{"formula": "transition state of carbon in-diffusion at the Ni–Si-terminated NiSi(111) surface", "case": "axes b < a < c, 1.3 C atoms/nm², between its most stable site up to 2.15 Å deep and that 2.15 to 4.3 Å deep", "xc": "rev-vdW-DF2", "maximum atomic displacement d_max in the host [Å]": 1.10, "strain energy in the host matrix [eV]": 1.71}
{"formula": "atomic Si on the Ir(100) surface", "case": "1.7 Si atoms/nm², most stable site", "xc": "rev-vdW-DF2", "remark": "the real surface reconstructs, unlike this one", "maximum atomic displacement d_max in the host [Å]": 0.07, "strain energy in the host matrix [eV]": 0.12}
{"formula": "TS for inward diffusion of H at Rh(111)", "case": "6 H adatoms per cell (10.6 per nm²), the least tightly bound one between its lowest-energy adsorbed and absorbed (up to 2.15 Å deep) states, the rest staying on the surface", "xc": "rev-vdW-DF2", "max. host atom displacement (combined effect of all H in the cell) [Å]": 0.14, "substrate distortion energy E_dist per cell from all hydrogen atoms combined [eV]": 0.28}
{"formula": "transition state for diffusion of H into the stepped Mo(321) surface", "case": "1.8 × 10¹⁴ H atoms/cm², between the preferred subsurface site in the top 2.15 Å and the preferred site 2.15–4.3 Å deep", "xc": "rev-vdW-DF2", "maximum atomic displacement d_max in the host [Å]": 0.19, "strain energy in the host matrix [eV]": 0.30}